formula	symmetry	system	theory	remark	result
Sr2AuBiO6	C2/m	neutral Bi interstitial, 50-atom cell, from the pure elements	HSE	-	formation energy E_f 2.13 eV
BaIrGa₂	R3̄m	-	GGA-PBEsol	-	E_f -0.49 eV/atom
Zr₂Pt₂Te₃Se₅	Pm	-	HSE	doubtful: it includes the strain energy of another functional's geometry	E_f -0.95 eV/atom
MgNbZn₂	P4/mmm	(110) slab, thickness t = 8.3 Å	r²SCAN	-	γ_surf 1.41 J/m2
Pt₅SiBi	P4/mmm	neutral Pt monovacancy (V_{Pt}) (11-fold site), cell size N_atoms = 28	r2SCAN+SOC	-	mean density of states in a window of roughly ±0.4 eV centred on EF 0.417 states/eV per atom
CrAl₃	-	(0001)-oriented film, with a thickness of about 9 Å	r²SCAN	doubtful	E_vac − EF 4.37 eV
Ni4GeSi	P4mm	neutral Ni vacancy (5-fold site), 24-atom cell, from the pure elements	HSE	doubtful: it includes the strain energy of another functional's geometry	formation energy E_f 1.32 eV
ZnC₄H₂O₄	C2/c	P atom occupying a C lattice site (P_{C}) (next to 1 H), 4.17% P doping	LDA	-	total magnetic moment per cell 1 μ_B; max. atomic spin moment ms 0.433 μ_B
BeZnTe₂	Pmc2₁	(010) slab, thickness t = 21.4 Å	PET-MAD-S 1.6 (machine-learned potential)	-	γ_surf 0.37 J/m2
RhPd₂In₄	I4/mmm	neutral Rh monovacancy (V_{Rh}), 28-atom simulation cell, with respect to the elemental phases	HSE	doubtful: it includes the strain energy of another functional's geometry	formation energy E_f 1.25 eV
Nb₅VW₄	P4/mmm	(101) slab, thickness t = 9.4 Å	vdW-DF3-opt1	-	mean density of states in a window of roughly ±0.2 eV centred on EF 1.005 states/eV per atom
Cr₂Se₃ (chromium(III) selenide)	P3̄1c	-	GGA-PBEsol	-	length of lattice vector a 6.235 angstrom; lattice constant c 11.46 angstrom